Q: What does r²SCAN give for a substitutional Br impurity at the B site (3-fold site) in Ti3B4 (Immm, orthorhombic) (doped with 12.5% bromine)?
A: The lattice constant a is 3.142 Å, the lattice parameter b is 3.350 Å, the length of lattice vector c is 14.25 Å, the average bond length at the dopant site (3 nearest neighbors) is 2.275 Å and the volumetric strain based on volume per atom is 10.70 %.

Q: What does r2SCAN-L give for a substitutional Zn impurity at the Mg site in MgGa2 (I4/mmm, tetragonal) (site fraction 1/9) (remark: doubtful: it includes the strain energy of another functional's geometry)?
A: The ΔE_sub is 0.32 eV.

Task: estimate the HSE06 result for MgBePb2As4 (I-4, tetragonal).
Answer: hole conductivity effective mass (directional harmonic mean) 0.095 m0

Q: What does r²SCAN give for neutral antisite Ir on the Na sublattice in NaCaIrH6 (F-43m, cubic) (72 atoms/cell) (remark: doubtful)?
A: The largest atomic spin magnetic moment is 0.816 Bohr magnetons.

Task: estimate the r²SCAN result for BaGe2Sb2 (C2/m, monoclinic).
Answer: Hill-averaged shear modulus G_H 21.03 GPa, Young's modulus E in the Hill approximation 53.43 GPa, VRH Poisson's ratio 0.270, polycrystalline longitudinal elastic wave velocity v_l 3.413 km/s, aggregate shear-wave velocity V_S 1.915 km/s and Debye temperature from elastic constants 203.1 K

Task: estimate the HSE06 result for a (100)-oriented TiSiO4 surface (P-421m, tetragonal) (film 8.7 angstroms in thickness).
Answer: theoretical band gap 3.90 eV

Task: estimate the HSE06 result for a substitutional F impurity at the O site (site 2 of 4) in CaSbO4 (P-1, triclinic) (site fraction 1/16).
Answer: theoretical maximum bandgap in the neighbourhood of the Fermi energy 1.592 eV, theoretical energy gap between occupied and unoccupied states 1.357 eV, net spin magnetic moment per cell 1 Bohr magnetons and largest atomic spin magnetic moment 0.179 Bohr magnetons

Task: estimate the r2SCAN+SOC result for a (100)-oriented YPdAuAg surface (I-4m2, tetragonal) (film 8.3 angstroms in thickness).
Answer: vacuum work function 3.80 eV

Task: estimate the HSE06 result for a neutral O monovacancy in CsO4Br (I41/amd, tetragonal) (24 atoms/cell).
Answer: mean radial displacement of the defect's first coordination shell (positive outward) -0.165 Å and maximum host-atom displacement Δr_max 0.463 Å

Task: estimate the LDA result for a sheet of MnCr2O8 (P-3) (2 layers).
Answer: largest atomic spin magnetic moment 2.665 Bohr magnetons

Q: What does r²SCAN give for a neutral H monovacancy in BeH2 (I-42d, tetragonal) (48 atoms/cell)?
A: The theoretical maximum bandgap in the neighbourhood of the Fermi energy is 1.719 eV and the theoretical energy gap between occupied and unoccupied states is 1.719 eV.

Q: What does r²SCAN give for V6Pd3NiAg2 (C2/m)?
A: The atomic volume is 13.9 Å³/atom.